First-principles data

gas-phase dissociative ionization e⁻ + IrCp(CO)(NH3) → IrCp(NH3)⁺ + CO + 2 e⁻ / r2SCAN-D4//ωB97X-D3(BJ) (remark: not checked against measurements) / thermochemical onset at 0 K 8.86 eV
amorphous InGaZnO4 quenched at 3 K/ps, O atom (bonded to 1 In, 1 Ga and 2 Zn at 1.88 to 2.27 Å), defect-free, melt-quenched sample 8 / DFT-r2SCAN (remark: such values missed their lab check; a learned potential made the glass; the sign means little, as η is near 1) / C_Q (e²qQ/h) of ¹⁷O -3.80 MHz / quadrupole asymmetry parameter η 0.98